Computed values

PtAu$_{4}$Ag$_{4}$ (001) (I4/mmm), film thickness 6.2 Å; EAM (force field); γ$_{surf}$: 1.12 J/m²
InGaB$_{2}$As$_{4}$ (010) (P1), film thickness 3.7 Å; DFT-HSE06; γ$_{surf}$: 0.44 J/m²
V$_{3}$PtN (100) (C2/m), film thickness 13.2 Å; DFT-HSE06 (remark: doubtful: it includes the strain energy of another functional's geometry); γ$_{surf}$: 2.71 J/m²
Mg$_{3}$La$_{2}$Pd$_{2}$ (100) (C2/m), film thickness 4.8 Å; MACE-MPA-0 (machine-learned potential); γ$_{surf}$: 0.89 J/m²
Mg$_{2}$CuAs$_{2}$O$_{8}$ (001) (P$\bar{1}$), film thickness 18.6 Å; r²SCAN+D3(BJ)-ATM (remark: doubtful: it includes the strain energy of another functional's geometry); γ$_{surf}$: 0.64 J/m²
zinc orthostannate (110) (Cmmm), film thickness 9.6 Å; DFT (LDA); γ$_{surf}$: 0.75 J/m²
InAuSb2 (P3m1), (11-20) surface, 8.6 Å film; PBEsol+D3(BJ) (remark: doubtful: it includes the strain energy of another functional's geometry); γ$_{surf}$: 0.43 J/m²
MgSnSi2O6 (C2/c), (001) surface, 5.1 Å film; rev-vdW-DF2 (remark: doubtful: it includes the strain energy of another functional's geometry); γ$_{surf}$: 0.75 J/m²
WRh$_{3}$ (311) (Pm$\bar{3}$m), film thickness 10.4 Å; DFT-r2SCAN; γ$_{surf}$: 2.85 J/m²
ScCuGe (10$\bar{1}$0) (P$\bar{6}$2m), film thickness 16.7 Å; r²SCAN+SOC (remark: doubtful: it includes the strain energy of another functional's geometry); γ$_{surf}$: 1.79 J/m²
Pb$_{3}$Sn$_{2}$SeTe$_{4}$ (100) (Imm2), film thickness 4.5 Å; r²SCAN+rVV10; γ$_{surf}$: 0.32 J/m²
HfTa4Ir5 (P4/mmm), (110) surface, 6.1 Å film; HSEsol (remark: doubtful: it includes the strain energy of another functional's geometry); γ$_{surf}$: 3.12 J/m²
Ba$_{2}$VO$_{4}$ (001) (I4/mmm), film thickness 13.3 Å; DFT-r2SCAN; γ$_{surf}$: 0.36 J/m²
Ta2MoN3 (Pmc21), (010) surface, 8.9 Å film; DFT-HSE06 (remark: doubtful: it includes the strain energy of another functional's geometry); γ$_{surf}$: 3.07 J/m²
Sr$_{6}$SiSn$_{2}$ (10$\bar{1}$0) (P$\bar{6}$2m), film thickness 22.4 Å; DFT-HSE06 (remark: doubtful: it includes the strain energy of another functional's geometry); γ$_{surf}$: 0.60 J/m²
KRhTe$_{2}$ (10$\bar{1}$0) (P$\bar{3}$m1), film thickness 17.7 Å; DFT-PBEsol; γ$_{surf}$: 0.46 J/m²
CaIrCoSi$_{2}$ (100) (I$\bar{4}$m2), film thickness 4.0 Å; optB88-vdW (remark: doubtful: it includes the strain energy of another functional's geometry); γ$_{surf}$: 2.00 J/m²
MoCo2Ni (I-4m2), (100) surface, 7.1 Å film; optB86b-vdW (remark: doubtful: it includes the strain energy of another functional's geometry); γ$_{surf}$: 3.15 J/m²
ZrRhCuIn (F-43m), (110) surface, 6.8 Å film; r²SCAN+D3(BJ); γ$_{surf}$: 1.88 J/m²
HgPbO3 (R-3), (11-20) surface, 8.7 Å film; MS1 (remark: doubtful: it includes the strain energy of another functional's geometry); γ$_{surf}$: 0.57 J/m²
SrZnSb2 (Pnma), (001) surface, 11.0 Å film; DFT-PBEsol; γ$_{surf}$: 0.69 J/m²
beta-cobalt (111), film thickness 10.0 Å; DFT-r2SCAN; γ$_{surf}$: 2.40 J/m² [observed: Co (Fm-3m): mean surface energy 1.95 J/m² (solid at melting point)]
Y$_{2}$Cu$_{2}$Ga (100) (Immm), film thickness 8.2 Å; BEEF-vdW (remark: doubtful: it includes the strain energy of another functional's geometry); γ$_{surf}$: 1.23 J/m²
RhCu$_{4}$Al$_{5}$ (110) (P4/m), film thickness 4.6 Å; DFT-HSE06 (remark: doubtful: it includes the strain energy of another functional's geometry); γ$_{surf}$: 1.51 J/m²
ZrNi$_{4}$P$_{2}$ (001) (P4$_{2}$/mnm), film thickness 7.1 Å; DFT-PBEsol; γ$_{surf}$: 2.28 J/m²
vanadium tetraphosphide (001) (C2/c), film thickness 10.8 Å; PET-MAD-S 1.6 (machine-learned potential); γ$_{surf}$: 0.95 J/m²
AlGeO$_{3}$ (10$\bar{1}$0) (P$\bar{3}$1m), film thickness 16.8 Å; vdW-DF (remark: doubtful: it includes the strain energy of another functional's geometry); γ$_{surf}$: 1.40 J/m²
Sc$_{2}$Zn$_{2}$Al (100) (P4/mbm), film thickness 6.7 Å; DFT-r2SCAN; γ$_{surf}$: 1.52 J/m²
Zr2Rh2Ag (P4/mbm), (100) surface, 11.2 Å film; DFT-PBEsol; γ$_{surf}$: 2.03 J/m²
CaSc$_{2}$Pt$_{3}$ (101) (P4/mmm), film thickness 12.4 Å; r²SCAN+SOC (remark: doubtful: it includes the strain energy of another functional's geometry); γ$_{surf}$: 1.61 J/m²
In$_{2}$Ga$_{3}$P$_{2}$Sb$_{3}$ (010) (Cm), film thickness 8.5 Å; DFT-r2SCAN; γ$_{surf}$: 0.52 J/m²
MgAgBi (110) (F$\bar{4}$3m), film thickness 7.0 Å; HSEsol (remark: doubtful: it includes the strain energy of another functional's geometry); γ$_{surf}$: 0.63 J/m²